anti-K2NiF4-type Ca4P2O
functional: AFQMC on cohesion (with the RPA's size correction)
AFQMC cohesive energy: 4.27 eV atom⁻¹
relative correlation contribution to the cohesive energy: 35 %

Cu2ZnCl4 (I-42m)
functional: AFQMC on cohesion (with the RPA's size correction)
AFQMC cohesive energy: 3.01 eV atom⁻¹
relative correlation contribution to the cohesive energy: 36 %

delafossite silver aluminium oxide (R-3m)
functional: AFQMC on cohesion (with the RPA's size correction)
AFQMC cohesive energy: 5.17 eV atom⁻¹
relative correlation contribution to the cohesive energy: 39 %

PbCdF6 (R-3)
functional: AFQMC on cohesion (with the RPA's size correction)
AFQMC cohesive energy: 3.41 eV atom⁻¹
relative correlation contribution to the cohesive energy: 38 %